compound & symmetry & system & functional & calculated electronic band gap [eV] \\
\hline
SbAsTe3 & P21/m & lattice parameters set to BiAsTe3 values & SCAN+rVV10 & 0.2 \\
Li3AgH4Se4 & P2 & - & DD-r2SCANH & 4.3 \\
Ag2In2S3Te & C2 & - & M06 & 1.7 \\
Mg2HgZn2Te5 & I-4m2 & - & HSE06 & 1.8 \\
SiCl4 & I-43m & under an applied pressure of 1 GPa & DD-r2SCANH & 9.6 \\
Sc3Au2Cu & P-3m1 & - & HSE06 & 0.0 \\
KBe2BO3Cl2 & R32 & - & HSE06@PBE & 7.1 \\
Sc5CuSe6S2 & R3m & +1% (0001) biaxial strain, out-of-plane dimension fixed & HSE06 & 2.0 \\
Al3BAs4 & R3m & - & r²SCAN & 0.7 \\
B2PAs & R3m & -1.2% biaxial strain in the (10-10) plane & GGA-PBEsol & 0.8 \\
Cu4InGaAl2S8 & Amm2 & -1% uniaxial strain along [100] & HSE06 & 2.0 \\
In2B4PSb5 & P3m1 & biaxially strained by -0.75% in the (0001) plane & HLE17 & 0.0 \\
Cs4Ge2Cl4IBr3 & Amm2 & - & HSE06 & 2.3 \\
Gd2Co2B3C & P1 & at 1.5 GPa & HSEsol & 0.0 \\
Ba2PbMnO6 & P-3m1 & magnetic ordering: UUD & HSE06 & 3.1 \\
Al4SnSiTe2 & I-4 & biaxially strained by +1% in the (001) plane & TASK & 1.8 \\